{"formula": "GeB2O4", "sg": "R-3", "xc": "r2SCAN meta-GGA", "E_f [eV/atom]": -2.11}
{"formula": "ScFeRh2", "sg": "Fm-3m", "xc": "r2SCAN meta-GGA", "calculated density [g/cm³]": 8.57, "energy relative to competing phases [meV/atom]": 41, "E_coh per atom [eV/atom]": 5.51, "density of states at the Fermi level [per eV per atom]": 0.45}
{"formula": "Mo3O9Rb(001) slab", "sg": "C2", "case": "atoms: as cut", "xc": "HSE06, as a correction to r²SCAN", "HSE06 ionization potential [eV]": 3.63, "EA (HSE06) [eV]": 1.13}
{"formula": "Ir4BeB3", "sg": "I4/mcm", "xc": "DFT (PBEsol)", "E_f [eV/atom]": -0.22}
{"formula": "Ba4Mn4NO27P8", "sg": "P1", "xc": "r²SCAN+U", "E_f [eV/atom]": -2.69}
{"formula": "CoNiSi2", "sg": "P21/m", "xc": "DFT (PBEsol)", "E_f [eV/atom]": -0.62}
{"formula": "Ir3Ni13", "sg": "Amm2", "xc": "r2SCAN meta-GGA", "largest atomic magnetic moment [μ_B]": 0.95, "spontaneous magnetization [T]": 0.77, "absolute spin polarisation at the Fermi level [%]": 56, "lowest energy among non-FM spin configurations, referenced to FM [meV per magnetic atom]": 45}
{"formula": "Cu2Rb2STe", "sg": "P21/m", "xc": "r2SCAN meta-GGA", "E_f [eV/atom]": -0.73}